First-principles data

| crystal | space group | functional | result |
|---|---|---|---|
| (0001) InHf4N3 surface | P6_3/mmc | RPBE | H adsorption energy (RPBE) -1.16 eV; N adsorption energy (RPBE) -2.42 eV; hydrogen adsorption energy minus nitrogen adsorption energy calculated with the RPBE functional 1.254 eV |
| (001) NaAu9Zn3 surface | C2/m | RPBE | H adsorption energy (RPBE) 0.34 eV |